Computed values

Task: estimate the HSE06+D3 result for SnSeS (space group R3m).
Answer: total magnetic moment per atom 0.0 μB per atom